DFT results

Formula & Symmetry & Functional & Energy of formation [eV/atom] \\
\hline
SrSb$_2$ & P2$_1$/m, #11 & r²SCAN & -0.81 \\
LiSc$_2$Ga$_3$ & P6$_3$/mmc, #194 & r²SCAN & -0.51 \\
Rh$_2$IrPt & P3m1, #156 & r²SCAN & -0.01 \\
HfTi$_2$N$_3$Br$_3$ & Pmmn, #59 & r2SCAN+D3 & -1.69 \\
ordered LaHg$_{1.5}$Zn$_{0.5}$ & P6/mmm, #191 & r²SCAN & -0.54 \\
Cu$_2$Ge$_2$Pr & I4/mmm & GGA-PBE & -0.54 \\
F$_6$NaRb$_2$Rh & Fm$\bar{3}$m & GGA-PBE & -2.38 \\
LaPtBi & P6$_3$mc, #186 & r²SCAN & -1.09 \\
Ba$_3$Al$_2$Ge$_3$ & P$\bar{6}$2m, #189 & r²SCAN & -0.57 \\
Mn$_2$RuPd$_6$Pt$_3$ & P$\bar{3}$m1, #164 & r²SCAN & -0.26 \\
CeThN2 & P4/nmm & r²SCAN & -1.73 \\
KCo$_2$O$_4$ & I$\bar{4}$, #82 & r2SCAN+U & -1.16 \\